Computed values

compound; case; functional; remark; electronic free energy relative to its polar form with 10×10¹³ holes per cm² [meV per 8-atom cell]; electronic free energy relative to its polar form with 3×10¹³ holes per cm² [meV per 8-atom cell]; electronic free energy relative to its polar form with 1×10¹³ holes per cm² [meV per 8-atom cell]; electronic free energy relative to its polar form with no carriers [meV per 8-atom cell]; electronic free energy relative to its polar form with 1×10¹³ electrons per cm² [meV per 8-atom cell]; electronic free energy relative to its polar form with 3×10¹³ electrons per cm² [meV per 8-atom cell]
an NbOI2-type monolayer of NbOI2 at the transition state of uniform polarization reversal; doped by two symmetric gates, carriers at 300 K, atoms held fixed; DFT (PBEsol); not checked against measurements; 0.63; 0.43; 0.35; 0.31; -0.23; -1.20
NbOI2-type monolayer of NbOBr2 at the transition state of uniform polarization reversal; doped by two symmetric gates, carriers at 300 K, atoms held fixed; r2SCAN+rVV10; not checked against measurements; 20.01; 17.48; 16.72; 16.33; 13.56; 8.09